DFT results

Crystal  Symmetry  Method  Density of states N(E) averaged over approximately EF ± 0.2 eV [states/eV per atom]
AlSH  #187  TM  0.145